Computed values

With r2SCAN meta-GGA, we obtain for an In atom (bonded to 5 O; 3.15 Å from the defect) at interstitial H (charge -1; as a hydroxyl; nearest metals Ga at 2.6 Å, In at 2.6 Å, In at 2.6 Å, Ga at 3.1 Å and In at 3.2 Å) in non-crystalline In-Ga oxide of metal composition In:Ga = 1:1 (remark: not checked against measurements; a learned potential made the glass; it may ionize in a larger cell; metals trap two of the electrons, and in HSE06 such forms are almost never as stable as charge +1; includes a lasting rearrangement of the glass; without the cell's charged background, about 0.2 eV higher per unit of positive charge; with the core hole its sign may differ) an initial-state indium 1s core-electron binding energy minus its mean value in the film without defects of 0.09 eV and a defect-induced initial-state shift in the In 1s binding energy of the same atom of -0.08 eV. With r2SCAN ΔSCF on r2SCAN+rVV10 geometries, we obtain for a Si atom (in ClH2Si; bonded to 2 H and Cl, and to Ge of the surface) of reacted SiH2Cl2 (split into ClH2Si (on Ge) and Cl (on Si)) on clean Si0.5Ge0.5(100)-p(2×2) with buckled dimers (at a coverage of 0.82/nm²) (remark: not checked against measurements; one random arrangement of the alloy; other products may be lower) a Si 2p3/2 XPS chemical shift vs. Si bonded to 2 H and 2 Cl in SiH2Cl2 vapor of -2.90 eV, a Si 2p3/2 core-level shift excluding final-state screening (vs. Si coordinated to 2 H and 2 Cl in SiH2Cl2 gas) of -0.54 eV and a core-hole screening contribution to the Si 2p3/2 BE shift (referenced to Si with 2 H and 2 Cl bonded neighbors in SiH2Cl2 vapor) of -2.36 eV. With transition-state theory on r2SCAN+rVV10, we obtain for the reaction S-H* + Si2Cl6 → S-Si(SiCl3)Cl2* + HCl (first ligand exchange; SiCl3 = trichlorosilyl) on Ge(100)-(2×1), with one SH and one H on each dimer, and every SH on the same side of the row (1.28 nm² cell) (remark: this method missed its lab check on barriers) a log10(rate/s⁻¹) per free site from the gas at 1 Torr, 100 °C of -7.7, a log10(rate/s⁻¹) per free site from the gas at 1 Torr, 200 °C of -6.1, a log10(rate/s⁻¹) per free site from the gas at 1 Torr, 300 °C of -5.1, a log10(rate/s⁻¹) per free site from the gas at 1 Torr, 400 °C of -4.4, a log10 k (s⁻¹) for barrier crossing from the adsorbed state, 100 °C of -0.1 and a log10 k (s⁻¹) for barrier crossing from the adsorbed state, 200 °C of 2.4. With r2SCAN+rVV10//rev-vdW-DF2, we obtain for the dissociation of adsorbed N2O into adsorbed NO and N on the Ir(111) surface precovered with 1.9 MeCp ligands per nm² (slab area 1.61 × 10⁻¹⁴ cm² per cell) (remark: the same calculation in rev-vdW-DF2 missed its lab check on clean surfaces' barriers; the barrier may be too high, as the path starts above the reactants' lowest state) a transition-state energy relative to the adsorbed reactant of 0.76 eV, a reverse activation barrier from the separately adsorbed products of 1.87 eV and a transition-state level on the energy profile, with the gas-phase reactant as zero of -0.29 eV. Calculations on the reaction Cu(hfac)(vtms)(g) → SiO2(s) + Cu(s) + 33/4 C(s) + 7/4 CH4(g) + 6 HF(g) (hfac: hexafluoroacetylacetonate, vtms: vinyltrimethylsilane, SiC5H12) with rev-vdW-DF2 (remark: this method missed its lab check, putting depositions too far uphill) yield a reaction energy (electronic) of -8.85 eV, a ΔG at 200 °C with each gas at 1 bar of -13.02 eV, a ΔG at 300 °C with each gas at 1 bar of -13.82 eV and a ΔG at 400 °C with each gas at 1 bar of -14.61 eV. Calculations on gaseous SbMe2(NHMe) (name: dimethyl(methylamido)antimony) with binary-encounter-Bethe (BEB) theory on Hartree-Fock orbitals with an ωB97M-V threshold (remark: this method missed its lab check) yield a total electron-impact ionization cross section at the peak of 16.0 Å². Calculations on RuAl (CsCl prototype), Σ3 (111)[1-10] symmetric tilt grain boundary, Ta on Al site (1 solute atom per 0.62 nm²) with RPBE (remark: not checked against measurements; the fracture surfaces are metastable) yield a Δ(2γ_int) per solute atom in the Rice-Wang model, solute at its most stable site on either fracture surface (negative = embrittling) of -0.62 eV. Calculations on Cl_O in the TiN(001)/a-Ta2O5/TiN(001) stack with 5.2 excess O per nm² (interface 1, 2.2 Å from the electrode's outermost plane, site bonded to 1 Ta and 1 Ti, 8.6×10¹³ /cm²) with r2SCAN meta-GGA (remark: one site in one model; only its sign was checked against measurements) yield a Δφbn (positive if EWF rises) of -0.06 eV. Calculations on gaseous CoCp(C2Me2) (name: (2-butyne)(cyclopentadienyl)cobalt) with r2SCAN-D4//ωB97X-D3(BJ) (remark: the singlet is spin-contaminated, so the true gap may differ much; a ground state's spin is unsure) yield an electronic energy of the singlet state with respect to the triplet state of -0.04 eV. With HISS + one-dimensional multiphonon theory with HSE06 coupling, we obtain for Cr on Hf's site in HfZrO4 (Pc) (net spin 3 μB at charge -1 and 4 μB at charge -2) (remark: from an extrapolated curve; such values missed their lab check badly, and real capture can be far faster) a direct NMP electron capture cross section, 300 K, charge state -1 of 4.5e-17 cm². With HSE06 on r2SCAN geometries, we obtain for a Zn atom (bonded to 4 O; 3.14 Å from the defect) at an O vacancy holding one H (charge +1; as H on metal; the missing O was bonded to 3 Zn; nearest metals Zn at 1.7 Å, Zn at 1.8 Å, Zn at 2.7 Å, Zn at 2.9 Å and Zn at 3.2 Å) in non-crystalline In-Zn oxide of metal composition In:Zn = 1:2 (remark: such values missed their lab check; a learned potential made the glass) a QCC C_Q for Zn-67 of 28.2 MHz. Calculations on the reaction Al(N(CH3)2)(Cp)* → Al(N(CH3)2)* + (Cp)* on Al-terminated D023-ZrAl3(110) with harmonic transition-state theory on rev-vdW-DF2 (remark: this method missed its lab check on barriers) yield a 200 °C forward rate constant, log10(k/s⁻¹) of 7.4, a 300 °C forward rate constant, log10(k/s⁻¹) of 8.4, a 400 °C forward rate constant, log10(k/s⁻¹) of 9.1 and a log10(k_rev/s⁻¹) at 300 °C, per site at unit coverages of 11.8. With ωB97X-D3(BJ), we obtain for the transition state of the gas-phase reaction CoCp(CO)2 + SiF(OSiH3)3 → CoF(CO)2 + Si(OSiH3)3(cyclo[CHCHCHCHCH]) (singlet path, step 2 of 2; second reactant: a molecular model of a fluoride; surface modeled: silica) (remark: another of the model's groups binds in the highest saddle, which may lie too low) an imaginary frequency ν‡ (absolute value) of 48 1/cm and a q_Hirshfeld (first reactant fragment) of 0.42 e. With r2SCAN + harmonic transition-state theory, we obtain for an O vacancy near the interface of orthorhombic Hf0.5Zr0.5O2(100) on amorphous Al2O3 (1.3 Å into the amorphous Al2O3 from interface 1, total charge 0, reaction: the O vacancy + H2 → 2 H on its cations) (remark: one path at one site in one model; the H2 is bound to the site; only H's modes are counted, with one too many at the saddle; no tunnelling; not checked against measurements) a hydrogen-to-deuterium isotope effect on the backward reaction rate at 125 °C of 0.8 and a hydrogen-to-deuterium isotope effect on the backward reaction rate at 400 °C of 0.8. Calculations on the reaction Co(tmeda)Cl2* + BH2* → Co(tmeda)Cl* + BH2Cl* on Co(0001) (tmeda: tetramethylethylenediamine) with r2SCAN+rVV10//rev-vdW-DF2 (remark: the same calculation in rev-vdW-DF2 missed its lab check; a bond is so stretched that an adsorbate may be little more than its pieces; its magnetic state may differ from rev-vdW-DF2's; the barrier may be far too high, as the path may not begin at the reactant's lowest pose; the path's real top is probably higher; only an estimate, as no saddle converged; further bonds break past the saddle) yield a reaction barrier referenced to the separately adsorbed reactants of 1.74 eV. With rev-vdW-DF2//r2SCAN+rVV10, we obtain for the reaction Sn(dmae)* + F* + Hdmae(g) → Sn(dmae)2* + HF(g) (dmae = 2-dimethylaminoethoxide) at a top Sn atom (originally bonded to 5 O and 1 F) on SnO2(110) (rutile, fluorinated, F coverage 9.3 nm⁻²) (periodic surface cell, 1.29 nm² in area) (remark: not checked against measurements; a ligand is more a radical than an anion; a state may be metastable; its electronic state is in doubt; sensitive to the slab's thickness) a ligand uptake energy (negative = exothermic) of 1.66 eV. Calculations on copper on the carbon site (CuC) in 3C-SiC (neutral charge state, spin moment 3 μB, defect density 1×10²⁰ cm⁻³) with r2SCAN + T-matrix and Boltzmann transport (remark: this method missed its lab check; leaves out scattering by the defect's spin or reorientation; may not be converged in the phonon mesh) yield a lattice thermal conductivity at 300 K with defect scattering from the mass difference only of 256 W m⁻¹ K⁻¹ and a lattice thermal conductivity at 300 K with defect scattering from force-constant changes only of 270 W m⁻¹ K⁻¹. Calculations on the removal of one surface atom as SrF2(g) on initially bare tetragonal SrTiO3(001), SrO-ended, after replacing 0.8 O per nm² by 2 F each (1.21 nm² cell) with r2SCAN+rVV10 (remark: not checked against measurements; an upper bound) yield an E_removal (easiest site found, any ligands from the surface) of 5.83 eV. Calculations on K on La's site in hexagonal La2O3 (P-3m1) (with the pure elements as reservoirs) with HSE06 hybrid DFT (remark: a hybrid suits this metal reservoir poorly; not checked against measurements) yield an energy of defect formation with the Fermi level at the gap centre of 5.43 eV, a lowest-formation-energy charge state at midgap of -2 e, a formation energy E_f of the defect with charge 0 for a Fermi level at the top of the valence band of 8.33 eV and a formation energy E_f of the defect with charge -2 for a Fermi level at the top of the valence band of 10.66 eV. Calculations on a near-interface Ga dangling bond backed by three N, SiO2 on the polar faces of Al0.25Ga0.75N (0.6 Å into the Al0.25Ga0.75N from interface 1, the metal face, (0001), of Al0.25Ga0.75N against SiO2, total charge 0, reaction: Ga-H + HF → Ga-F + H2) with HSE06 hybrid DFT (remark: one path at one site in one model; may include a change elsewhere in the stack; not checked against measurements) yield a reaction energy for infinitely separated reactants and products of -0.55 eV. Calculations on wurtzite CdS (P63mc) with an Br-for-S substitution level of 2.78%, 5.5×10²⁰ per cm³ (ordered neutral dopants, r2SCAN+rVV10 lattice parameters of the pristine host, spin-orbit coupling neglected) with LAK on r2SCAN geometries (remark: not checked against measurements) yield a root-mean-square matrix element for electron scattering by dopants, multiplied by the cell volume, at wavevector transfer 0.47 Å⁻¹ and 0.85 eV from the band edge of 61 eV Å³. With rev-vdW-DF2//r2SCAN+rVV10, we obtain for the ligand transfer F* + SiBr4 → Br* + SiFBr3, which hands Br to a top Al atom (originally bonded to 5 F) on five-coordinate site of α-AlF3(01-12) (periodic surface cell, 1.92 nm² in area) (remark: not checked against measurements) an adsorption energy of the unreacted molecule (negative = exothermic) of -0.46 eV and a final-state energy before desorption, relative to the separated reactants of -0.19 eV. With ωB97X-D3(BJ), we obtain for gaseous Re(CH3)Cl4 an electric dipole moment of 1.85 D. Calculations on the aqueous oxidation of the Si-Ge bond of Si(OH)2-Ge on an edge of a ten-atom cage cut from silicon and capped with H, as on a (100) face, with Si elsewhere (a cluster model of SiGe) by peracetic acid (explicit solvation by 3 extra waters, 1 molar etchant, oxidation in more than one elementary step) with ωB97M-V/SMD//B3LYP-D4 (remark: this method missed its lab check) yield a free energy of the pre-reaction complex with respect to the isolated reactants at 25 °C of 8.6 kJ mol⁻¹, a G(TS1) − G(separated reactants) for Si–O bond formation with H transfer at 25 °C of 67.2 kJ mol⁻¹, a Gibbs free energy change for forming the intermediate adduct from the separated reactants at 25 °C of 64.5 kJ mol⁻¹, a Gibbs free energy change from the free reactants to the second transition state (Ge–O bond forms as the Si–Ge and O–O bonds break) at 25 °C of 70.7 kJ mol⁻¹ and a G(product complex) − G(separated reactants) at 25 °C of -439.6 kJ mol⁻¹. With r2SCAN meta-GGA, we obtain for an In atom (bonded to 5 O; 2.83 Å from the defect) at interstitial H (charge +1; as a hydroxyl; nearest metals Zn at 2.3 Å, In at 2.5 Å, In at 2.5 Å, In at 2.7 Å and In at 2.8 Å) in non-crystalline In-Zn oxide of metal composition In:Zn = 1:3 (remark: not checked against measurements; a learned potential made the glass; without the cell's charged background, about 0.2 eV higher per unit of positive charge; with the core hole its sign may differ) an initial-state indium 1s core-electron binding energy minus its mean value in the film without defects of 0.51 eV and a defect-induced initial-state shift in the In 1s binding energy of the same atom of 0.10 eV. With r2SCAN+rVV10, we obtain for zinc blende ZnO with Na on 25% of the cation sites and Sc on 25% of the cation sites (stress-free, one quasi-random Zn24Na12Sc12O48 cell) a cell volume normalized per cation site of 26.16 Å³. Calculations on osmium on the indium site (OsIn) in cubic In2O3 (charge +1, spin 1, on the In site with 6 O at a mean 2.18 Å, about Ci symmetry, nucleus: In with 6 O at 2.12 to 2.29 Å, 3.35 Å from the atom with the most spin, mean of 2 alike) with PBEsol on HSE06 geometries (remark: the isotropic part lacks core polarization) yield an isotropic hyperfine coupling constant a_iso for ¹¹⁵In of 119 MHz and an anisotropic ¹¹⁵In hyperfine interaction constant b (A∥ = a + 2b) of 4.01 MHz. Calculations on a Ga atom (bonded to 5 O; 3.48 Å from the defect) at interstitial H (charge +1; as a hydroxyl; nearest metals Ga at 2.3 Å, Ga at 2.4 Å, Ga at 2.7 Å, Ga at 3.0 Å and Ga at 3.0 Å) in amorphous In-Ga-Zn-O (In:Ga:Zn = 1:4:1) with r2SCAN meta-GGA (remark: not checked against measurements; a learned potential made the glass; without the cell's charged background, about 0.2 eV higher per unit of positive charge; with the core hole its sign may differ) yield an initial-state gallium 1s core-electron binding energy minus its mean value in the film without defects of -0.45 eV and a defect-induced initial-state shift in the Ga 1s binding energy of the same atom of -0.01 eV. With rev-vdW-DF2, we obtain for interstitial B in the subsurface region of the Si-terminated C49 TiSi2(021) surface (axes a < c < b, 1.2 B atoms/nm², most stable site 2.37 to 4.73 Å deep) (remark: the real surface would probably be partly covered by its own adatoms; a host atom moved far off its site) a maximum relaxation distance of any host atom of 1.35 Å and an elastic energy of the host crystal of 2.17 eV. Calculations on the gas-phase conversion of IrHF5 to IrH2F4 via protonolysis by H2 with release of HF with r2SCAN-D4 on a saddle from the learned potential OrbMol-v2 (remark: not checked against measurements; DFT didn't confirm this saddle; a far lower saddle may exist; strong spin-orbit coupling is left out) yield a transition-state electronic energy relative to the separated reactants (doublet path, step 2 of 2) of 79.0 kJ/mol. Calculations on the transition state in the aqueous oxidation of the Ge-Ge bond of GeH2(GeH3)-GeH3 (a cluster model of germanium) by H2O2 with F⁻ (3 further explicit waters, etchant at 1 mol/L, its parts already together, one-step oxidation; at this point: 2 Ge-O bonds form, Ge-Ge breaks, O-O breaks and H transfer) with ωB97M-V/SMD//B3LYP-D4 yield a Wiberg bond index (WBI) for the Ge-Ge bond to the departing group of 0.77, an IAO charge on the central Ge atom of 0.16 e, a leaving-germanium IAO charge of 0.42 e and a Ge-O Wiberg bond order (forming bond) of 0.19. With PBEsol on HSE06 geometries, we obtain for an N vacancy (charge +3; 6.0 Å into the GaN from the interface at the N face (000-1) of GaN; nearest its centre are Ga at 2.4 Å, Ga at 2.4 Å and Ga at 2.4 Å) in a stack of Si3N4/GaN (polar faces) (remark: atoms' shifts narrowly missed their lab check; one small model of the interface) a change in Ga 2p binding energy on introducing the defect (initial-state model, 4-atom average at 2.4 Å from the defect centre) of 1.94 eV, a change in N 1s binding energy on introducing the defect (initial-state model, 2-atom average at 3.1 Å from the defect centre) of 1.35 eV, an initial-state contribution to the defect-induced Ga 2p binding-energy shift of an atom 3.2 Å from the defect's center of 1.16 eV, a defect-induced N 1s BE shift without final-state effects (mean of 6 atoms 3.2 Å from the defect center, lower signed value of the 2 site types there) of 1.29 eV and a defect-induced initial-state N 1s binding-energy shift averaged over 4 atoms 3.2 Å from the defect center (higher-valued of 2 site types at that distance) of 1.33 eV.